{"compound": "MgRhPdZn(110) surface", "space_group": "F4̄3m, cubic", "system": "6.4 Å film", "method": "MVS", "remark": "doubtful", "work function Φ [eV]": 4.4}
{"compound": "MgRh₂", "system": "(10-10) film, about 13 Å thick, with Al for the outermost Mg", "method": "HSE06 hybrid DFT", "work function Φ [eV]": 4.5}
{"compound": "V", "space_group": "Fd-3m", "system": "(001) surface, 8.0 Å film", "method": "r2SCAN meta-GGA", "work function Φ [eV]": 3.6, "experiment": "V (Im-3m): work function = 4.3 eV (bulk)"}
{"compound": "CaIr2GaSi", "system": "(100) film, about 8 Å thick (on the ordered crystal's own axes)", "method": "vdW-DF", "work function Φ [eV]": 3.9}
{"compound": "YScPd₂(110) surface", "space_group": "P4/mmm, tetragonal", "system": "9.5 Å film", "method": "r2SCAN+rVV10", "work function Φ [eV]": 3.4}
{"compound": "dihafnium silicide", "system": "(10-10) film, about 12 Å thick", "method": "rev-vdW-DF2", "work function Φ [eV]": 4.1}
{"compound": "Y2RuCo", "space_group": "Fm-3m", "system": "(110) surface, 11.8 Å film", "method": "DFT (PBEsol)", "work function Φ [eV]": 3.6}
{"compound": "CoAuIn(112̄0) surface", "space_group": "P3m1, trigonal", "system": "4.4 Å film", "method": "HSE06 hybrid DFT", "work function Φ [eV]": 4.4}
{"compound": "BaPt₄Al₄(101) surface", "space_group": "I4/m, tetragonal", "system": "8.2 Å film", "method": "r2SCAN+SOC", "work function Φ [eV]": 4.0}
{"compound": "Pd₅Sn(100) surface", "space_group": "Cmmm, orthorhombic", "system": "8.0 Å film", "method": "HISS", "work function Φ [eV]": 4.9}
{"compound": "TiNi₂Cu(100) surface", "space_group": "Pmmn, orthorhombic", "system": "6.3 Å film", "method": "optPBE-vdW", "work function Φ [eV]": 4.7}
{"compound": "HfPtSi", "space_group": "P21/m", "system": "(010) surface, 7.8 Å film", "method": "TM", "work function Φ [eV]": 4.5}
{"compound": "Zr2Sn", "space_group": "I4/mmm", "system": "(001) surface, 14.3 Å film", "method": "DFT (PBEsol)", "work function Φ [eV]": 3.7}
{"compound": "Mg₂Rh", "system": "(110) film, about 11 Å thick", "method": "r2SCAN meta-GGA", "work function Φ [eV]": 4.1}
{"compound": "Hf₂NiCu₃Ga₂(112̄0) surface", "space_group": "P3m1, trigonal", "system": "8.2 Å film", "method": "r2SCAN meta-GGA", "work function Φ [eV]": 4.6}
{"compound": "TiNb₄C₄(001) surface", "space_group": "I4/m, tetragonal", "system": "6.7 Å film", "method": "r2SCAN+SOC", "work function Φ [eV]": 3.5}